Formula, Symmetry, System, Theory, Remark, Result
HfWC, P31m, "neutral W interstitial, 27-atom cell, from the pure elements", MACE-MPA-0 (machine-learned potential), -, formation enthalpy 5.54 eV
orthorhombic Cu2GeSSe2(100) surface, #36, 11.5 Å thick, DFT-PBEsol, -, surface formation energy 0.23 J/m²
tetragonal Fe5Co3(100) surface, #139, 5.9 Å thick, hybrid DFT (HSE06), -, calculated electronic band gap 0.00 eV
trigonal In3As2Sb, #164, "neutral antisite In on the As sublattice (InAs), periodic cell with 24 atoms", mBEEF, -, DOS near E_F (about ±0.4 eV) 0.450 states/eV per atom
orthorhombic TaNbWMo, #35, "neutral antisite Ta on the W sublattice (TaW), periodic cell with 36 atoms", AM05, doubtful, DOS near E_F (about ±0.4 eV) 0.739 states/eV per atom
tetragonal GdCo9Si2, #141, -, DFT-PBEsol, -, DOS near E_F (about ±0.4 eV) 1.238 states/eV per atom; spin polarization near the Fermi level -37.67 %; Voigt–Reuss–Hill shear modulus 90.61 GPa; Hill Young's modulus E_H 235.9 GPa; second-order elastic constant C11 322.4 GPa; second-order elastic constant C12 145.3 GPa
triclinic Cu2HgBr3I, #1, "neutral antisite Br on the I sublattice (BrI), 35-atom cell, chemical potentials of the pure elements", DFT-PBEsol, -, formation enthalpy -0.08 eV
tetragonal Nb2VAu(110) surface, #123, 4.6 Å thick, hybrid DFT (HSE06), doubtful: it includes the strain energy of another functional's geometry, surface formation energy 1.87 J/m²
tetragonal Mg3AuAg2, #123, -, DFT-PBEsol, -, lowest zone-centre optic mode frequency (negative when imaginary) 69.66 1/cm
Cd3Zn2S4Te, Imm2, "neutral Cd vacancy (site 1 of 3), 30-atom cell, from the pure elements", r2SCAN+D4+SOC, doubtful: it includes the strain energy of another functional's geometry, formation enthalpy 2.42 eV
monoclinic HfVO4, #13, "neutral O vacancy (Vac_{O}) (4-fold site), 24-atom cell, chemical potentials of the pure elements", r2SCAN+D3(BJ), doubtful: it includes the strain energy of another functional's geometry, formation enthalpy 5.30 eV
Ba2SrPb2Nb4O15, P3m1, -, AM05, doubtful: it includes the strain energy of another functional's geometry, mixing enthalpy with respect to P3m1 Ba3Pb2Nb4O15 and P3m1 Sr3Pb2Nb4O15 -0.467 meV atom⁻¹